DFT results

PdRu4Ti5 [#123] / DFT-PBEsol (remark: without LO-TO splitting) / maximum zone-center phonon frequency (no LO-TO splitting) 355 1/cm
Ta4GaC3 [P63/mmc] / optB86b-vdW / mean density of states in a window of roughly ±0.4 eV centred on E_F 0.300 states/eV per atom
Ni4CaO8 [#166], P on the O site (PO) (site 2 of 2), P doping level: 12.5% / hybrid DFT (HSE06) / total magnetic moment per cell 1 μB
CoAgK2H6(11-20) surface [#164], 11.2 Å thick layer / DFT-PBEsol / specific surface energy 0.34 J/m^2
platinum monosulfide (PtS) [#84], Re on the Pt site (RePt) (site 2 of 3), on 1 of 16 sublattice sites / r2SCAN+rVV10 / total magnetic moment per cell 1 μB / largest local magnetic moment (spin contribution) 0.642 μB
Zr2Hf3C2N3 [#107] / DFT-PBEsol / volume per atom 11.9 Å³/atom
In4TeS3 [Fmm2] / HISS / m_e* 0.34 mₑ
ordered In0.8Ga0.2As0.8Sb0.2(100) surface [#44], 8.6 Å thick layer / hybrid DFT (HSE06) (remark: doubtful: it includes the strain energy of another functional's geometry) / specific surface energy 0.49 J/m^2
Ge9Si2C [#156], P on the Si site (PSi) (site 2 of 2), on 1 of 6 sublattice sites / GFN1-xTB (tight binding) / mean density of states in a window of roughly ±0.4 eV centred on E_F 0.175 states/eV per atom
CaRbSb, (100) slab, thickness ~11 Å, Ba replacing the outermost Ca atoms / HSEsol / electron affinity (EA) 1.53 eV
Rh2SrB2 [#70] / WC / mean density of states in a window of roughly ±0.4 eV centred on E_F 0.247 states/eV per atom
Ca6Mg5Al [C2/m], Zn substituting for Mg (site 1 of 3), 1 in 10 / rev-vdW-DF2 (remark: doubtful: it includes the strain energy of another functional's geometry) / substitution energy E_sub -0.28 eV